* am-InGaZnO$_4$, In atom (bonded to 6 O; 3.61 Å from the defect) at interstitial H (charge +1; as a hydroxyl; nearest metals Ga at 2.6 Å, In at 2.6 Å, Zn at 2.6 Å, Zn at 2.9 Å and Ga at 3.2 Å): LAK on r²SCAN geometries (remark: such values missed their lab check, which had only other elements; a learned potential made the glass; includes a lasting rearrangement of the glass) quadrupole coupling C_Q of ¹¹⁵In -171 MHz